First-principles data

Task: estimate the r2SCAN result for CsNa2LaBi2 (Pmmn).
Answer: ΔH_f -0.74 eV per atom

Q: What does r²SCAN+U give for BiFeO6Sr2 (C2/m, no. 12)?
A: The calculated band gap is 1.12 eV.

Task: estimate the r²SCAN+U result for Cu4O8V3 (R3, no. 146) (remark: the magnetic order is undecided).
Answer: maximum local magnetic moment 0.79 Bohr magnetons, saturation magnetization 0.21 T and energy change from FM to the most stable non-FM ordering 0.0 meV per magnetic atom

Q: What does r²SCAN+rVV10 give for Cu3Ga2P4 (Cmcm, no. 63)?
A: The density ρ is 4.99 g/cc, the ΔE vs. competing phases is 46 meV atom⁻¹, the cohesive energy (E_coh) is 3.88 eV per atom and the density of states at the Fermi level is 0.25 per eV per atom.

Q: What does r²SCAN+rVV10 give for CrS4Zn2 (P2_1/m, no. 11)?
A: The average volume per atom is 19.2 Å3/atom.

Task: estimate the r2SCAN result for a (11-26) slab of Mn7Nb3V2 (R3m, no. 160).
Answer: E_surf 2.26 J/m^2

Q: What does r2SCAN give for Ca2Fe2TaN5 (Pnma)?
A: The maximum local magnetic moment is 3.05 Bohr magnetons, the saturation magnetization is 0.00 T and the energy change from FM to the most stable non-FM ordering is -411 meV per magnetic atom.

Q: What does r2SCAN give for Ta3Mo3C (P21/m) (no spin)?
A: The calculated band gap is 0.00 eV.

Task: estimate the r²SCAN+U result for AuCrCuO5 (P2_1/m, no. 11).
Answer: density ρ 5.83 g/cc, ΔE vs. competing phases 61 meV atom⁻¹ and density of states at the Fermi level 0.22 per eV per atom

Task: estimate the r2SCAN result for SrGa2GeN4 (P21).
Answer: density ρ 5.56 g/cc, ΔE vs. competing phases 193 meV atom⁻¹ and cohesive energy (E_coh) 4.31 eV per atom

Task: estimate the r2SCAN result for NbRe2Rh5 (Pmmn).
Answer: average volume per atom 14.2 Å3/atom

Q: What does r2SCAN give for Al2CoCr (P4/mmm, no. 123) (remark: the magnetic order is undecided)?
A: The net magnetization is 0.00 μ_B/atom.

Q: What does r²SCAN+rVV10 give for O5Si2Sn (P-1, no. 2)?
A: The ΔH_f is -2.56 eV per atom.

Q: What does r2SCAN give for Hf2NbO6 (P2_1/c, no. 14)?
A: The ΔH_f is -3.43 eV per atom.

Task: estimate the r²SCAN+DMFT at 600 K with a fixed double counting result for NNi3Sn (Pm-3m, no. 221) (double counting: fixed, bands: r2scan, kelvin: 600).
Answer: proportion of states on the magnetic ions at the poorer edge of the DMFT band gap, defined as 0 if the gap is absent or set by a broad band 0.00 %

Task: estimate the r2SCAN result for AgCu2Mg (P3m1, no. 156).
Answer: net magnetization 0.00 μ_B/atom

Q: What does r2SCAN give for the (2-1-13) surface of Fe8Si (R-3)?
A: The work function is 4.78 eV.

Task: estimate the r²SCAN with independent particles and HSE06's gap, where absorption reaches 1 per μm result for Mn2SiO4 (Fddd) (gap: HSE06, wavelength: 589, thickness: 500) (remark: by direct transitions alone, 0.63 eV above the indirect gap).
Answer: absorption onset (α = 1 μm⁻¹) 4.24 eV

Task: estimate the r²SCAN+U result for Co2MnO6Zn3 (Pm, no. 6) (remark: the magnetic order is undecided).
Answer: net magnetization 0.00 μ_B/atom

Task: estimate the r²SCAN+DMFT at 600 K with a fixed double counting result for Ga4Mn (Im-3m, no. 229) (double counting: fixed, bands: r2scan, kelvin: 600).
Answer: proportion of states on the magnetic ions at the poorer edge of the DMFT band gap, defined as 0 if the gap is absent or set by a broad band 0.00 %

Q: What does r2SCAN give for FeGa7Mn2N10 (P-4m2, no. 115)?
A: The bulk modulus K is 185 GPa.

Q: What does r2SCAN give for Ti8Co2CuC8 (Cmme)?
A: The net magnetization is 0.00 μ_B/atom.

Task: estimate the HSE06 result for cadmium pyroantimonate (Cd2Sb2O7) (P3_121, no. 152).
Answer: calculated smallest valence-to-conduction band separation at the same k-point 2.66 eV and calculated SOC-corrected band gap 2.63 eV

Task: estimate the r²SCAN+U result for Co2FeSbO6 (R3).
Answer: net magnetization 0.50 μ_B/atom

Q: What does r2SCAN give for CuGa2 (Fm-3m, no. 225)?
A: The density ρ is 7.09 g/cc, the cohesive energy (E_coh) is 3.29 eV per atom and the density of states at the Fermi level is 0.29 per eV per atom.

Q: What does r2SCAN give for CuMoN4Zr2 (P6_3/mmc, no. 194)?
A: The density ρ is 6.62 g/cc, the ΔE vs. competing phases is 291 meV atom⁻¹, the cohesive energy (E_coh) is 5.93 eV per atom and the density of states at the Fermi level is 0.55 per eV per atom.

Task: estimate the r2SCAN result for Cu3NbO4 (P63).
Answer: density ρ 4.66 g/cc, ΔE vs. competing phases 149 meV atom⁻¹ and cohesive energy (E_coh) 5.09 eV per atom

Task: estimate the r²SCAN+DMFT at 600 K with a fixed double counting, paramagnetic result for Sc2MoMn6 (I41/amd) (double counting: fixed, bands: r2scan, kelvin: 600).
Answer: PM-state E_gap (DMFT) 0.0 eV and largest unscreened (instantaneous) local moment along one axis within DMFT 2.57 Bohr magnetons

Task: estimate the r²SCAN+rVV10 result for O5Pd2S (P-1, no. 2).
Answer: calculated band gap 0.67 eV

Q: What does HSE06 give for Al2SiO5 (Pmmn)?
A: The E (HSE06) is 296 GPa, the shear modulus (HSE06) is 122 GPa, the bulk modulus K at the HSE06 level is 170 GPa and the specific modulus is 81.5 GPa cm³/g.
Experiment gives Al2SiO5 (sillimanite, Pnma) a Young's modulus of 235.9 GPa, a shear modulus of 92.86 GPa (single crystal, 298 K, Hill average from single-crystal elastic constants, Brillouin scattering) and a bulk modulus of 170.8 GPa (298 K, adiabatic, Voigt-Reuss-Hill average).

Q: What does r²SCAN+rVV10 give for HfMoSe6Ta (C2, no. 5)?
A: The average volume per atom is 23.2 Å3/atom.

Q: What does r²SCAN+rVV10 give for In2PtTe5 (R-3m, no. 166)?
A: The density ρ is 7.83 g/cc, the ΔE vs. competing phases is 34 meV atom⁻¹, the cohesive energy (E_coh) is 3.38 eV per atom and the density of states at the Fermi level is 0.25 per eV per atom.